We ran r2SCAN+rVV10 on the reaction Hf* + NbCl5(g) → [1 Nb in Hf's place, with 1 Cl adsorbed]* + HfCl4(g) at a top Hf atom (originally bonded to 5 O) on amorphous HfO2 at zero adsorbate coverage (periodic surface cell, 1.19 nm² in area) (remark: not checked against measurements; one patch of a glass that a learned potential made) and found that its ΔE_rxn of the conversion is -1.27 eV.
When the reaction Zr* + SiCl4(g) → [1 Si in Zr's place]* + ZrCl4(g) at a top Zr atom (originally bonded to 6 O) on bare (-111) surface of monoclinic ZrO2 (periodic surface cell, 1.33 nm² in area) is calculated with HSE06-D3(BJ)//r2SCAN+rVV10 (remark: not checked against measurements), the ΔE_rxn of the conversion is 1.12 eV.
When the reaction Zn* + WF6(g) → [1 W in Zn's place, with 4 F adsorbed]* + ZnF2(g) at a top Zn atom (originally bonded to 3 O) on clean wurtzite ZnO(10-10) surface (periodic surface cell, 1.34 nm² in area) is calculated with ωB97M-V//r2SCAN+rVV10 (remark: not checked against measurements), the ΔE_rxn of the conversion is -1.04 eV.
We ran rev-vdW-DF2//r2SCAN+rVV10 on the reaction In* + B(CH3)3(g) → [1 B in In's place]* + In(CH3)3(g) at a top In atom (originally bonded to 5 O) on clean bixbyite In2O3(111) (periodic surface cell, 1.78 nm² in area) (remark: not checked against measurements) and found that its ΔE_rxn of the conversion is 1.56 eV.